First-principles data

Task: estimate the r2SCAN+rVV10 result for the etch step *ReO3 + *F → ReO3F(g) (the Re is an adatom, and takes F from the terrace) on Re(0001) with 1.0 F/nm² on the terrace (surface area of 1.05 nm² per cell).
Answer: Bader charge of the reacting F atom at the transition state -0.68 e

Task: estimate the r2SCAN+rVV10 result for the reaction O-H* + MoOF4 → O-MoOF3* + HF at a full inhibitor layer of acetylacetone (enol) (bound by Hacac + OH* → C5H7O2* + H2O; 3.6 per nm²) on amorphous Al2O3 with 7.2 OH/nm² (A = 1.11 nm² per cell) (remark: one patch of a glass that a learned potential made; the slab has a lower form).
Answer: Bader charge of the reacting F atom at the transition state -0.75 e

Task: estimate the r2SCAN+rVV10 result for the ligand transfer F* + SiHCl(CH3)2 → Cl* + SiHF(CH3)2, which hands Cl to a top Si atom (originally bonded to 3 O and 1 F) on alpha-cristobalite SiO2 (101) surface bearing 4.9 F per square nanometre (surface area of 1.63 nm² per cell).
Answer: Bader charge of the reacting F atom at the transition state -0.91 e and Bader charge of the reacting Cl atom at the transition state -0.73 e

Q: What does r2SCAN+rVV10 give for the ligand transfer F* + Al(CH3)3 → CH3* + AlF(CH3)2, which hands CH3 to a top Y atom (originally bonded to 8 F) on YF3 (010) surface (surface area of 1.66 nm² per cell) (remark: the saddle may be that of another motion)?
A: The Bader charge of the reacting F atom at the transition state is -0.89 e, the Bader charge of the reacting Al atom at the transition state is 2.41 e and the Bader charge of the reacting C atom at the transition state is -0.55 e.

Q: What does r2SCAN+rVV10 give for the ligand transfer F* + Al(C2H5)3 → C2H5* + AlF(C2H5)2, which hands C2H5 to a top Ga atom (originally bonded to 3 F and 2 O) on fluorinated β-Ga2O3 (010) surface with an F coverage of 11.6 nm⁻² (surface area of 1.37 nm² per cell) (remark: the saddle may be that of another motion; the surface is metastable, as it has a lower form)?
A: The Bader charge of the reacting F atom at the transition state is -0.78 e, the Bader charge of the reacting Al atom at the transition state is 2.37 e and the Bader charge of the reacting C atom at the transition state is -0.30 e.

Q: What does r2SCAN+rVV10 give for the ligand transfer F* + Si(CH3)3(NMe2) → NMe2* + SiF(CH3)3, which hands NMe2 to a top Zn atom (originally bonded to 4 F and 1 O) on fluorinated wurtzite ZnO(10-10) with 11.9 F/nm² (surface area of 1.34 nm² per cell) (remark: the surface is metastable, as it has a lower form)?
A: The Bader charge of the reacting F atom at the transition state is -0.87 e, the Bader charge of the reacting Si atom at the transition state is 3.00 e and the Bader charge of the reacting N atom at the transition state is -1.20 e.

Q: What does r2SCAN+rVV10 give for the etch step *IrF + *F → IrF2(g) (the Ir is an adatom, and takes F from the terrace) on Ir(111) with 1.0 F/nm² on the terrace (surface area of 1.02 nm² per cell) (remark: a structure isn't fully relaxed)?
A: The Bader charge of the reacting F atom at the transition state is -0.61 e.

Task: estimate the r2SCAN+rVV10 result for the ligand transfer F* + AlCl(CH3)2 → Cl* + AlF(CH3)2, which hands Cl to a top Ca atom (originally bonded to 7 F) on CaF2(111) (1.52 nm² cell).
Answer: Bader charge of the reacting F atom at the transition state -0.90 e, Bader charge of the reacting Al atom at the transition state 2.44 e and Bader charge of the reacting Cl atom at the transition state -0.85 e

Task: estimate the r2SCAN+rVV10 result for the reaction F* + SiMe3(NMe2) → NMe2* + SiMe3F (SiMe3(NMe2) = (dimethylamino)trimethylsilane) on TiN(111):F (one F in each N site of the next layer to grow) (A = 0.93 nm² per cell) (remark: a structure isn't fully relaxed).
Answer: Bader charge of the reacting F atom at the transition state -0.87 e, Bader charge of the reacting Si atom at the transition state 2.98 e and Bader charge of the reacting N atom at the transition state -1.16 e